Simulation summary

With optB86b-vdW, we obtain for Be(CN)2 in P42nm, tetragonal a volume of 15 Å³ per atom. With DFT-r2SCAN, we obtain for CsRb3Ta4O12 in R3m, rhombohedral a magnetic moment of 0.0 μB per atom. With r2SCAN+rVV10, we obtain for Li2Si4O9 in P2 (remark: without LO-TO splitting) a highest zone-center phonon of 1188 cm⁻¹. Calculations on TiPO3N in Ama2, orthorhombic with r2SCAN+D4 yield a volume of 11 Å³ per atom. With DFT-r2SCAN, we obtain for Hf4InC2S in P-6m2, hexagonal a phonon-limited resistivity at 300 K along the best direction in r2SCAN of 12.80 μΩ cm, a ratio of the highest to the lowest resistivity by direction in r2SCAN of 2.85, a phonon-limited resistivity at 77 K by Ziman's formula in r2SCAN of 2.34 μΩ cm, a rise of the phonon-limited resistivity with temperature at 300 K in r2SCAN of 0.39 % per K, a Drude lifetime of the electrons at 300 K in r2SCAN of 29.5 fs and a plasma energy in r2SCAN of 3.19 eV. Calculations on double perovskite Ba2LuIrO6 with r2SCAN, from the optical spectrum yield a plasma energy of the free electrons of 1.89 eV. As measured, Hf3N4 (I-43d) has a band gap of 1.8 eV (cubic (c-Hf3N4)). With DFT-HSE06, we obtain for cubic Hf3N4 in I-43d a computed band gap of 1.9 eV. In experiments on Zr5Si3 (P63/mcm), the band gap is 0 eV (a metal, no gap). Calculations on Zr5Si3 in I4/mcm, tetragonal with DFT-r2SCAN yield a computed band gap of 0.0 eV. With DFT-r2SCAN, we obtain for KW3O9 in P6/mmm a magnetic moment of 0.0 μB per atom. With r2SCAN+rVV10, we obtain for LaSeBr in Pca21, orthorhombic a share of the heat-carrying phonons' scattering that is by four-phonon collisions at 300 K by the Boltzmann equation in r2SCAN of 9 % and a lattice thermal conductivity in its best direction at 300 K by the Boltzmann equation in r2SCAN of 1.56 W/(m K). With r2SCAN with independent particles and HSE06's gap, we obtain for KMoO2(AsO4) in Fddd, orthorhombic an electronic permittivity by independent particles of 3.31, a Abbe number of 28.5, a spread of the onset of absorption between polarisations of 0.16 eV and an absorption coefficient at 589 nm of 0.00 per μm. Calculations on Be3ZnPo4 in I-42m, tetragonal with DFT-r2SCAN yield a static dielectric constant of 11. Calculations on LiCuZn2 in Pmma with DFT-r2SCAN yield a volume of 13 Å³ per atom. When CaTa2O6 (phase not stated) is measured, the band gap is 4.0 eV. Calculations on CaTa2O6 in Pm-3 with DFT-r2SCAN yield a computed band gap of 3.0 eV. With DFT-HSE06, we obtain for KAcSiSe4 in P21, monoclinic a computed least direct gap of 3.15 eV. With DFT-r2SCAN, we obtain for Gd2S3-type Y2O3 in Pnma a hole mass in the heaviest direction of 4.11 mₑ, a holes' distance to the next band at their edge of 0.04 eV, an electrons' least distance to the next band, among the states near their edge of 0.49 eV, a holes' least distance to the next band, among the states near their edge of 0.00 eV, a distance from the electrons' edge to the other spin's of 0.00 eV and a distance from the holes' edge to the other spin's of 0.00 eV. Calculations on Li2Ti2O5 in Ccc2, orthorhombic with DFT-r2SCAN yield a magnetic moment of 0.0 μB per atom. With DFT-r2SCAN, we obtain for Na6BiTeF in F-43m, cubic a computed band gap of 0.4 eV. Calculations on Mg3Al6Pb2C5 in P-3m1, trigonal (non-spin-polarized) with r2SCAN+rVV10 yield a volume of 14 Å³ per atom. With r2SCAN+rVV10, from the optical spectrum, we obtain for Hf3N2S in P63/mmc, hexagonal a plasma energy of the free electrons of 3.36 eV. Calculations on PtTe2 in P-3m1 with DFT-r2SCAN yield a width of the hyperbolic range of photon energy of 0.00 eV, a chroma C* of 3, a lightness L* of 86, a redness a* of -3, a yellowness b* of 2 and a least plasma energy over polarisations of 4.09 eV. With DFT-r2SCAN, we obtain for BaAg2MgV2O8 in P-3, trigonal a density of 5.32 g/cm³, an energy above competing phases of -9 meV/atom and a cohesive energy of 5.32 eV/atom. With a calculation of effective masses (r2SCAN on HSE06's structure, without spin-orbit coupling), we obtain for CdSiTeO6 in P312, trigonal a hole mass in the lightest direction of 2.41 mₑ, a hole mass in the heaviest direction of 3.95 mₑ, a holes' distance to the next band at their edge of 0.16 eV, an electrons' least distance to the next band, among the states near their edge of 3.47 eV and a holes' least distance to the next band, among the states near their edge of 0.03 eV. Calculations on Rb4BaSrAg2 in P3m1, trigonal with a learned potential, harmonic, on a structure that the potential relaxed and DFT didn't yield a lowest optical phonon at Γ (negative if imaginary) by a learned potential of 9 cm⁻¹, a highest phonon at Γ without the LO shift by a learned potential of 144 cm⁻¹, a lowest phonon among the waves that double the cell (negative if imaginary) by a learned potential of 4 cm⁻¹, a most imaginary phonon (negative, or 0 if there is none) by a learned potential of 0 cm⁻¹, a top of the phonon spectrum by a learned potential of 153 cm⁻¹ and a mean phonon frequency by a learned potential of 60 cm⁻¹.